Simulation summary

Q: What does r2SCAN give for tetragonal PtVO₄ in I4₁md?
A: The bulk modulus is 262 GPa.

Q: What does r2SCAN give for monoclinic CsBaPO₄ in P2₁/m?
A: The bulk modulus is 29 GPa.